Calculated properties

Task: estimate the DFT-r2SCAN result for decohesion at a (101̄0) layer of interstitial hydrogen atoms in GaN (P6₃mc, hexagonal) (wurtzite phase, H areal density 12.09 nm⁻², i.e. 2 per in-plane primitive cell, no net charge, cleavage between atomic layers separated by 1.84 Å, mixed Ga/N termination on each side, cleaved surface relaxed with H on it) (remark: may be a surface state).
Answer: ionization energy from the highest occupied level of the H-containing surface 5.72 eV

Task: estimate the DFT-r2SCAN result for a (101)-oriented Bi₂O₂Se surface (I4/mmm, tetragonal) (anti-ThCr2Si2-type structure, 18.6 Å slab, relaxed in the 1×1 cell, cut between atomic planes 1.10 Å apart, with Bi outermost on both sides) (remark: may be a surface state).
Answer: ionization potential (IP) of the highest occupied state 4.56 eV